We ran DFT (LDA) on Mn2GaAl2Pb (P4mm) and found that its density of states within about 0.2 eV of the Fermi level is 0.403 states/eV per atom, its spin polarisation near the Fermi level is -18.95 % and its largest spin moment on one atom is 2.045 μB.
We ran DFT-PBEsol on RuNiSi4 (R-3m) (at 9 GPa) and found that its density of states within about 0.2 eV of the Fermi level is 0.323 states/eV per atom.
When W3Al (Immm) (+3.6% axial strain in the [001] direction) is calculated with DFT-PBEsol, the density of states within about 0.2 eV of the Fermi level is 0.681 states/eV per atom and the mean Fermi velocity is 3.892 10⁵ m/s.
We ran PW91 on LiMg (P4/mmm) and found that its density of states within about 0.2 eV of the Fermi level is 0.414 states/eV per atom.
We ran DFT-PBEsol on Ba2PbGeO6 (P4/mmm) (on the lattice of Ba2PbSnO6) and found that its density of states within about 0.2 eV of the Fermi level is 0.410 states/eV per atom.
When Zn2SbBr (P3m1) is calculated with r2SCAN+rVV10, the density of states within about 0.2 eV of the Fermi level is 0.135 states/eV per atom.
We ran PBE+D3 on silver indium telluride (AgInTe2) (R3m) and found that its density of states within about 0.2 eV of the Fermi level is 0.178 states/eV per atom and its mean Fermi velocity is 3.509 10⁵ m/s.
When InGa2AlSe6 (R3) (biaxially strained by +2.4% in the (0001) plane) is calculated with optB86b-vdW (remark: doubtful), the density of states within about 0.2 eV of the Fermi level is 0.018 states/eV per atom.
When Al2PSb (P4/mmm) is calculated with MS2, the density of states within about 0.2 eV of the Fermi level is 0.465 states/eV per atom and the mean Fermi velocity is 5.960 10⁵ m/s.
We ran WC on ZrTiSi2 (Pmn2_1) and found that its density of states within about 0.2 eV of the Fermi level is 0.306 states/eV per atom.
When a two-dimensional structure of NbMoS3Se (+1% in-plane biaxial strain) is calculated with AM05, the density of states within about 0.2 eV of the Fermi level is 0.538 states/eV per atom.
When Ta2CoNiSi2 (R3m) (+1.12% shear strain between [11-20] and [1-100]) is calculated with DFT-PBE, the density of states within about 0.2 eV of the Fermi level is 0.506 states/eV per atom.
When TiRe7 (P2/m) is calculated with PW91, the density of states within about 0.2 eV of the Fermi level is 0.903 states/eV per atom.
We ran WC on perovskite LaNiO3 (R-3c) and found that its density of states within about 0.2 eV of the Fermi level is 0.365 states/eV per atom.
When Sc2ZnSi (P4/mmm) is calculated with AM05, the density of states within about 0.2 eV of the Fermi level is 0.678 states/eV per atom and the mean Fermi velocity is 2.946 10⁵ m/s.
We ran DFT (LDA) on Re2S2SeTe (P3m1) and found that its density of states within about 0.2 eV of the Fermi level is 0.825 states/eV per atom and its largest spin moment on one atom is 0.000 μB.
We ran DFT (LDA) on ZrTaSnSe6 (P3m1) (+0.5% axial strain in the [11-20] direction) and found that its density of states within about 0.2 eV of the Fermi level is 0.315 states/eV per atom.
When TaTiCN (P4/mmm) (strained +3.6% in shear between [001] and [100]) is calculated with DFT-PBE, the density of states within about 0.2 eV of the Fermi level is 0.352 states/eV per atom, the mean Fermi velocity is 7.811 10⁵ m/s, the energy relative to the unstrained cell is 6.702 meV/atom and the shear stress is 5.754 GPa.
When D022 TiAl3 (I4/mmm) (-0.8% uniaxial strain along [110]) is calculated with DFT-r2SCAN, the density of states within about 0.2 eV of the Fermi level is 0.400 states/eV per atom, the mean Fermi velocity is 5.040 10⁵ m/s, the energy relative to the unstrained cell is 0.954 meV/atom and the uniaxial stress, positive in tension is -2.340 GPa.
When Ca4Au2PbBi (R-3m) is calculated with DFT-PBE (remark: doubtful), the density of states within about 0.2 eV of the Fermi level is 0.338 states/eV per atom.
When niobium diantimonide (NbSb2) (C2/m) (biaxially strained by -0.8% in the (010) plane) is calculated with DFT-r2SCAN, the density of states within about 0.2 eV of the Fermi level is 0.133 states/eV per atom, the energy relative to the unstrained cell is 2.211 meV/atom and the mean in-plane stress, positive in tension is -1.816 GPa.
We ran revTPSS on Hf2TiN3 (P-3m1) (+4.5% biaxial strain in the (0001) plane) and found that its density of states within about 0.2 eV of the Fermi level is 0.367 states/eV per atom.
When Co4HfZrSi4 (P4/mmm) (+2.4% axial strain in the [110] direction) is calculated with DFT (LDA), the density of states within about 0.2 eV of the Fermi level is 0.613 states/eV per atom.
We ran WC on Ag2CoSn (P4/nmm) (strained +2.4% in shear between [001] and [110]) and found that its density of states within about 0.2 eV of the Fermi level is 0.462 states/eV per atom.